At the PBEsol level, PtNi$_{3}$SiGe$_{3}$ in Pm (-3% (001) biaxial strain) shows an atomic volume of 13.2 Å³ per atom.

According to PBE, CrTi$_{6}$C$_{4}$Al in P$\bar{6}$m2 (+0.5% (0001) biaxial strain) has a lattice parameter along the a axis of 3.074 Å, a lattice constant c of 18.48 Å, a crystal density of 4.548 g/cc, an average nearest-neighbor distance of 2.231 Å, a minimum distance from Cr to its nearest neighbors of 2.805 Å and a distance from chromium to the furthest atom in its first coordination sphere of 3.074 Å.

According to PET-OMat-S (machine-learned potential), HfCu$_{5}$ in F$\bar{4}$3m (at 10 gigapascals) has an atomic volume of 12.5 Å³ per atom.

At the r2SCAN level, alpha-Ti$_{3}$C$_{2}$Si (-0.8% (0001) biaxial strain) shows an average DOS within approximately ±0.4 eV of the Fermi level of 0.303 states/eV per atom.